Crystal  Space group  Case  Method  Atomic volume [Å³ per atom]
Pd2Pt2GeSi3  Pm  +0.5% equibiaxial strain in (001)  PET-OMAD-S (machine-learned potential)  15.1